trigonal OsFeSrO₆ in No. 149 by HSE (remark: doubtful: it includes the strain energy of another functional's geometry) => energy of mixing from SrOs2O6 and SrFe2O6 in the P-31m structure -106.3 meV/atom